| compound | functional | B–H interatomic distance for the bond undergoing reaction in the second reactant [Å] | Mayer bond order of the second reactant's reacting boron–hydrogen bond | Hirshfeld partial charge on the B atom of the second reactant [e] |
|---|---|---|---|---|
| gas-phase formation of IrH3F3 and BH2F from IrH2F4 and BH3 via ligand exchange | ωB97X-D3(BJ) | 1.20 | 0.98 | 0.18 |